Crystal & Symmetry & System & Functional & Work function [eV] \\
\hline
CuMn & P4/mmm & (110) surface & r2SCAN & 4.70 \\